{"compound": "reconstructed, initially unterminated m-HfO2(001) with S substituting for O (11.4 per nm²)", "system": "recoil ejection of HfS from the surface, kick along the outward normal to the group HfS as a whole with ligands that it shared with its neighbours, which has 2 Hf-O, 4 Hf-S and 2 S-Hf bonds to the surface and whose Hf lies 1.36 Å below the highest atom, 1.06 nm² cell at 0 K, one trajectory after a recoil of 19.54 eV", "method": "r2SCAN molecular dynamics", "attractive force drawing HfS back to the surface after 106.32 fs [eV/Å]": 3.52, "attractive force drawing HfS back to the surface after 127.17 fs [eV/Å]": 3.85, "attractive force drawing HfS back to the surface after 151.03 fs [eV/Å]": 2.54, "attractive force drawing HfS back to the surface after 178.03 fs [eV/Å]": 2.01, "attractive force drawing HfS back to the surface after 211.03 fs [eV/Å]": 1.64, "attractive force drawing HfS back to the surface after 253.03 fs [eV/Å]": 0.61}